Calculated properties

| formula | symmetry | case | theory | remark | result |
|---|---|---|---|---|---|
| Pd2NiSb6 | P-31m | - | DFT (r2SCAN) | - | density of states within about 0.2 eV of the Fermi level 0.363 states/eV per atom |
| FePtNi2 | I4/mmm | (100) surface, 3.6 Å film | hybrid DFT (HSE06) | doubtful: the cells may be in different spin or electronic states, so their differences needn't come from the stated change | net magnetic moment 1.43 μB per atom |
| Ba4BiSe2 | I41/amd | neutral Va(Bi) defect, periodic cell with 28 atoms | AM05 | doubtful: the average over energy may be far from the value at the Fermi level itself, and can even change the other way | density of states within about 0.4 eV of the Fermi level 0.675 states/eV per atom |
| YCu11Zn | P-1 | neutral B(i) defect, periodic cell with 26 atoms | DFT (r2SCAN) | - | largest shift of a host atom 0.169 Å |
| monoclinic InVO4 | C2/m | Nb(In) defect (site 2 of 2), substitution level 1/4 | r2SCAN+D3(BJ)-ATM | - | net spin moment of the cell 2 μB; largest spin moment on one atom 0.584 μB |
| VMo3Ga2C2 | P3m1 | (11-20) surface plane, film 7.5 angstroms in thickness | hybrid DFT (HSE06) | - | work function 3.88 eV |
| Pd4Au2Cu5 | C2/m | (100) surface plane, film 6.4 angstroms in thickness | hybrid DFT (HSE06) | - | calculated band gap 0.00 eV |
| Pd4Ag5 | I4/mmm | - | r2SCAN+D3(BJ) | - | volume 15.8 Å³ per atom |
| FrVTe2 | C2/c | - | DFT (r2SCAN) | - | net magnetic moment 0.50 μB per atom |
| Nb3B2 | P4/mbm | - | SCAN+rVV10 | - | density of states within about 0.4 eV of the Fermi level 0.295 states/eV per atom |
| GeSi8C3 | Pmm2 | - | DFT (r2SCAN) | - | lattice constant a 3.440 Å; lattice constant b 10.61 Å; lattice constant c 4.969 Å |
| BaBr2F8 | I-4 | S(F) defect (site 2 of 4), substitution level 1/32 | DFT (r2SCAN) | - | substitution energy 3.67 eV |